Simulation summary

isolated slab with 6 metal-atom layers built from bulk ferroelectric Pca21 ZrO₂ in the (001) orientation, P along [001], double-sided H₂O adsorption (1 per face) with 1 H⁺ removed at P+ and re-adsorbed at P−, all per 27 Å² cell
functional: r2SCAN+rVV10
remark: not checked against measurements; rough, as the bare film leaves this phase
ΔE per cell for H₂O uptake by the bare film (ΔE < 0 is favorable): -3.536 eV

6-cation-layer unsupported (101) slab of polar Pmn2_1 HfO₂, indexed on a 3.4 × 5.1 × 3.8 Å cell, with 1 × (OH⁻ added on the positive face and H⁺ added on the negative face) per 26 Å² cell, faces named by its polarization as cut
functional: LDA on r2SCAN+rVV10 geometries
remark: not checked against measurements; the film left that phase as it relaxed, and what it became depends on the search; rough, as the bare film leaves this phase
reaction energy relative to the bare film per pair of charges added to the surfaces, with uptake of H₂O (negative if favorable): -0.844 eV